Simulation summary

Within r2SCAN+rVV10, zincblende ZnO with 12.5% La and 6.25% charge-compensating vacancies on the cation sublattice (zero stress, one Zn39La6O48 special quasirandom structure (SQS)) (remark: the same calculation in HSE06 missed its lab check) is found to have a calculated band gap (counting any defect levels) of 1.71 eV.

A hydrogen–cadmium defect pair (H_i–Cd_Ga) in zinc-blende gallium phosphide [F-43m, No. 216] (charge -1, spin 1/2, about C3v symmetry, nucleus: Ga with 4 P at 2.35 to 2.37 Å and 1 H at 2.57 Å, 2.57 Å from the atom with the most spin, mean of 3 alike) was studied in DD-PBE0 on HSE06 geometries (remark: this charge is never the stable one), where its net spin on the atom (in its Voronoi cell) equals 0.047 electrons.

Within DD-r2SCAN, a silicon–magnesium defect pair (Si_Al–Mg_Al) in rhombohedral lanthanum aluminate (charge-state-specific ground-state geometry) (remark: not checked against measurements) is found to have a transition level above valence band (+2/+1) of 0.51 eV.

An O atom (bonded to 3 Ga; 2.89 Å from the defect) (the lower in coupling of 2 such) at interstitial H (charge -1; as a hydroxyl; nearest metals Ga at 2.3 Å, Zn at 2.4 Å, Ga at 2.6 Å, Ga at 3.1 Å and Zn at 3.2 Å) in non-crystalline Ga-Zn oxide of metal composition Ga:Zn = 5:1 was studied in LAK on r2SCAN geometries (remark: such values missed their lab check; a learned potential made the glass; metals trap two of the electrons), where its quadrupole coupling C_Q of ¹⁷O equals 5.04 MHz.

Within DFT (r2SCAN), a Ga atom (bonded to 4 O; 3.13 Å from the defect) at an O vacancy holding two H (charge 0; as two H on metals; the missing O was bonded to 2 Ga and 1 Zn; nearest metals Ga at 1.7 Å, Zn at 2.6 Å, Ga at 2.6 Å, Ga at 3.1 Å and Ga at 3.1 Å) in amorphous In-Ga-Zn oxide (In:Ga:Zn = 1:2:1) (remark: not checked against measurements; a learned potential made the glass; includes a lasting rearrangement of the glass; with the core hole its sign may differ) is found to have an initial-state Ga 1s binding-energy shift (relative to its element's mean in the defect-free film) of 0.18 eV and an initial-state Ga 1s binding-energy shift (relative to the same atom without the defect) of 0.10 eV.

the reaction Hf(CH3O)(MeCp)2(NH)* → Hf(CH3O)(MeCp)2N* + H* on Hf/N-terminated HfN(100) was studied in harmonic transition-state theory on optB88-vdW//rev-vdW-DF2 (remark: the same calculation in rev-vdW-DF2 missed its lab check on barriers), where its log10 of the forward rate constant in s⁻¹ (200 °C) equals -1.7, its log10 of the forward rate constant in s⁻¹ (300 °C) equals 0.7, its log10 of the forward rate constant in s⁻¹ (400 °C) equals 2.5 and its log10 of the backward rate constant in s⁻¹ (300 °C, per site at unit coverages) equals -1.9.

Within r2SCAN on HSE06 geometries, a zinc–beryllium defect pair (Zn_Ga–Be_Ga) in wurtzite gallium nitride [P63mc, No. 186] (charge -1, spin 1/2, about C1 symmetry, nucleus: Ga with 4 N at 1.93 to 1.96 Å, 1.96 Å from the atom with the most spin) is found to have a quadrupole coupling eQVzz/h of ⁶⁹Ga of 5.61 MHz and a net spin on the atom (in its Voronoi cell) of -0.004 electrons.

The band of the symmetric C-H stretch of CH3 bonded to Mo (one mode per cell) at the reacting site after the step O-MoCl4* + AlMe3 → O-MoMeCl3* + AlMe2Cl (earlier: MoCl5 binds at O-H and loses Cl as HCl) on α-cristobalite SiO2(101) with 4.9 single silanols per nm² (1.6 nm² cell) was studied in r2SCAN+rVV10 (remark: the product may have lower forms), where its mean length of the stretching bonds equals 1.097 Å and its Cartesian force constant between the bond's two atoms (along the bond) equals 29.6 eV/Å².

One impact of a neutral 50 eV Ar atom on a-Si3N4 with F and NH after structural rearrangement (incident at 75° from the normal, on a line that passes 1.95 Å from F 0.4 Å below the top and 1.99 Å from H 0.7 Å above the top, slab at 0 K, at the moment of the greatest force on the projectile) was studied in PBEsol on r2SCAN geometries (remark: not checked against measurements; one trajectory, not a mean; a learned potential made the glass), where its potential energy (relative to the slab at rest and the projectile far away) equals 6.80 eV.

Within HSE06 on r2SCAN geometries, CdTe (space group F-43m) doped with 9.0×10²⁰ cm⁻³ Li occupying 6.25% of the Cd sublattice (periodically arranged neutral impurities, cell dimensions from r2SCAN+rVV10 for the undoped crystal, no spin-orbit interaction) (remark: not checked against measurements) is found to have a band velocity relative to the undoped band's (corrected for the array's band folding, at the Fermi surface) of 0.96, a spectral weight kept by the unfolded band (at the Fermi surface) of 97 %, a share of the band on Li (at the Fermi surface) of 0.5 % and a share of the band on the replaced atom before doping (at the Fermi surface) of 1.0 %.

Within DFT (r2SCAN), an In atom (bonded to 5 O; to 6 O without the defect; 3.53 Å from the defect) at interstitial H (charge +1; as a hydroxyl; nearest metals Zn at 2.5 Å, In at 2.7 Å, Zn at 2.7 Å, In at 2.8 Å and In at 3.5 Å) in amorphous In-Ga-Zn oxide (In:Ga:Zn = 2:1:2) (remark: not checked against measurements; a learned potential made the glass; includes a lasting rearrangement of the glass; without the cell's charged background, about 0.2 eV higher per unit of positive charge; with the core hole its sign may differ) is found to have an initial-state In 1s binding-energy shift (relative to its element's mean in the defect-free film) of 0.11 eV and an initial-state In 1s binding-energy shift (relative to the same atom without the defect) of -0.17 eV.

Within rev-vdW-DF2, the band of the scissor of CH2 bonded to C and Ir (mixed with the bend of CH bonded to two C and Ru; one mode per cell) at the reacting site after the step Ru(EtCp)2 → C14H17Ru* + H* (Ru(EtCp)2 dissociates at a C-H bond of an ethyl's CH3) on bare iridium (111) substrate (in-plane cell area of 1.0 nm²) (remark: such values missed their lab check in r2SCAN+rVV10; the product may have lower forms) is found to have a harmonic wavenumber of 1378 cm-1.

An O atom (bonded to 3 In; 3.57 Å from the defect) at an O vacancy holding one H (charge -1; as H on metal; the missing O was bonded to 2 In and 2 Zn; nearest metals In at 1.6 Å, In at 2.0 Å, Zn at 2.1 Å, Zn at 3.2 Å and Zn at 3.5 Å) in amorphous In-Ga-Zn oxide (In:Ga:Zn = 5:1:3) was studied in DFT (r2SCAN) (remark: such values missed their lab check; a learned potential made the glass; metals trap two of the electrons, and in HSE06 such forms are almost never as stable as charge +1), where its quadrupole coupling C_Q of ¹⁷O equals 4.47 MHz and its field-gradient asymmetry η equals 0.10.

Within transition-state theory with Eckart tunneling on ωB97M-V//ωB97X-D3(BJ), the gas-phase abstraction Al(CH3CH(CH3)O)(CH3)2 + H → Al(CH3CH(CH3)O)(CH2)(CH3) + H2 is found to have a log10 of the rate constant in cm³ molecule⁻¹ s⁻¹ (100 °C, high-pressure limit) of -15.3, a log10 of the rate constant in cm³ molecule⁻¹ s⁻¹ (200 °C, high-pressure limit) of -14.5, a log10 of the rate constant in cm³ molecule⁻¹ s⁻¹ (300 °C, high-pressure limit) of -13.9 and a log10 of the rate constant in cm³ molecule⁻¹ s⁻¹ (400 °C, high-pressure limit) of -13.4.

Within hybrid DFT (HSE06), Ru on Pb's site in tetragonal PbTiO3 [P4mm] (with the pure elements as reservoirs) (remark: a hybrid suits this metal reservoir poorly; not checked against measurements) is found to have a most stable charge with Fermi level in mid gap of 1 e.

gaseous ZnH(SiMe3) (name: hydrido(trimethylsilyl)zinc) was studied in G0W0@ωB97X-D3(BJ)//ωB97X-D3(BJ), where its binding energy of occupied level 1 (counted from the highest, with levels of like energy grouped) equals 8.7 eV.

Within DD-RSH-CAM, interstitial ruthenium in bixbyite scandium oxide (remark: a lower state may be missing; this method missed its lab check on levels) is found to have an emission width at 300 K (hole capture at charge +1) of 0.81 eV.

Within HSE06 ΔSCF on r2SCAN+rVV10 geometries, an Al atom (in CH3AlCl; bonded to C and Cl, and to 3 O of the surface) of the adsorbed product of the step O-H* + AlMe2Cl → O-AlMeCl* + CH4 on hydroxylated monoclinic ZrO2(001), with 7.5 bridging OH per nm² (coverage 0.93 per nm²) (remark: its lab check passed, but had no case like this; its calibration, in a metal, may not carry over; the product may have lower forms) is found to have a core-level Al 2p3/2 binding energy (from the vacuum level of the adsorbate-free surface, calibrated to one measured line) of 78.43 eV.

the aqueous cleavage of the Si-N bond of Si(NH2)2(OH)-NH2 (a cluster model of silicon nitride) by H3PO4 with H3O⁺ (3 further explicit waters, etchant at 1 mol/L, its parts already together, associative path) was studied in r2SCAN-D4/SMD//B3LYP-D4 (remark: this method missed its lab check), where its Gibbs energy of the reactant complex relative to the separated reactants (25 °C) equals -45.8 kJ/mol, its Gibbs energy of the first intermediate relative to the separated reactants (adduct, 25 °C) equals -110.4 kJ/mol, its Gibbs energy of the second transition state relative to the separated reactants (H transfer, 25 °C) equals -102.5 kJ/mol, its Gibbs energy of the second intermediate relative to the separated reactants (adduct, 25 °C) equals -110.2 kJ/mol, its Gibbs energy of the third transition state relative to the separated reactants (Si-O forms, 25 °C) equals -75.6 kJ/mol and its Gibbs energy of the third intermediate relative to the separated reactants (adduct, 25 °C) equals -127.0 kJ/mol.

An In atom (bonded to 6 O; 2.99 Å from the defect) at interstitial H (charge -1; as H on metal; nearest metals Ga at 1.5 Å, Ga at 1.7 Å, Ga at 2.9 Å, In at 3.0 Å and In at 3.3 Å) in non-crystalline In-Ga oxide of metal composition In:Ga = 1:1 was studied in LAK on r2SCAN geometries (remark: such values missed their lab check, which had only other elements; a learned potential made the glass; usually not the lowest form at this charge), where its quadrupole coupling C_Q of ¹¹⁵In equals -226 MHz.

Within HSE06 on r2SCAN geometries, an O atom (bonded to 1 In and 3 Zn; 2.95 Å from the defect) at interstitial H (charge +1; as a hydroxyl; nearest metals Zn at 2.5 Å, Zn at 2.5 Å, Zn at 2.7 Å, Zn at 2.7 Å and In at 2.8 Å) in non-crystalline In-Zn oxide of metal composition In:Zn = 1:2 (remark: such values missed their lab check; a learned potential made the glass; the sign means little, as η is near 1) is found to have a quadrupole coupling C_Q of ¹⁷O of 1.38 MHz.

Within r2SCAN+rVV10, CF2 on Si(111) whose top Si atoms each carry one F (molecular adsorption, coverage 0.87 nm⁻²) (remark: an idealized termination; at best metastable, as a reacted form is lower in r2SCAN+rVV10) is found to have a deformation energy of the surface of 0.13 eV, a deformation energy of the adsorbate of 0.01 eV, an interaction energy of the deformed adsorbate and surface of -0.38 eV, a nonlocal dispersion term of the adsorption energy of -0.15 eV, a zero-point energy change on adsorption of 0.05 eV and a highest harmonic wavenumber of the adsorbate of 1236 cm-1.

A hydroxyl's H at an O vacancy holding two H (charge +2) in amorphous In-Ga-Zn oxide (In:Ga:Zn = 2:1:3) was studied in HSE06 on r2SCAN geometries (remark: such values missed their lab check, which had only other elements; a learned potential made the glass; some sites include a lasting rearrangement of the glass), where its size of the quadrupole coupling C_Q of ²H (mean over 7 sites) equals 0.216 MHz, its size of the quadrupole coupling C_Q of ²H (lowest of 7 sites) equals 0.119 MHz, its size of the quadrupole coupling C_Q of ²H (highest of 7 sites) equals 0.302 MHz and its scatter (1σ) of the size of the quadrupole coupling C_Q of ²H (over 7 sites) equals 0.067 MHz.

Within rev-vdW-DF2, an ordered monolayer of the carboxylic acid C11H5F17O2 (R-COOH → RCOO* + ½ H2, R = 1H,1H,2H,2H-perfluorodecyl) on adsorbate-free Al(111) surface (Γ = 2.9 molecules nm⁻², 1/cell) (remark: not checked against measurements) is found to have a work function of the uncoated surface of 4.24 eV.